OH-terminated α-cristobalite SiO2(101) bearing 4.9 single Si–OH groups per square nanometer, Sr atom (in C10H15Sr; bonded to 5 C, and to 4 O of the surface) of reacted Sr(C5Me5)2 (split into C10H15Sr (on O) and C10H16 (with H from the slab, with no bond to the surface)), adsorbed at a surface density of 0.61 × 10¹⁴ per cm² by r2SCAN on r2SCAN+rVV10 geometries (remark: other products may be lower) => Sr Bader charge (ground state) 1.60 e, Bader charge on Sr in the core-hole state, including the charge of the hole 2.11 e, gain in QTAIM electron population of the adsorbate due to the core hole (exaggerates the charge transfer) 0.15
A-type lanthanum oxide, Sr substitutional on La neighboring a Hf substitutional on La, charge 0, on the O site with 4 La at 2.37 to 2.45 Å, atom: Sr with 7 O at 2.43 to 3.02 Å, part of the defect by DFT-r2SCAN => net Bader charge on Sr in the ground state 1.58 e
monoclinic ZrO2 (P21/c), Si on Zr's site next to Sr on Zr's site, charge -2, atom: Sr with 7 O at 2.26 to 2.53 Å, part of the defect by DFT-r2SCAN => net Bader charge on Sr in the ground state 1.59 e
one strontium atom on an unsupported 1H-WS2 monolayer with two neighbouring columns of sulfur removed, adatom at its binding site by r2SCAN+rVV10 => Sr Bader charge 1.52 e, Hirshfeld magnetic moment of Sr 0.00 μB, M_tot 0.0 μB, shortest strontium–sulfur distance 3.03 Å, shortest strontium–tungsten distance 3.25 Å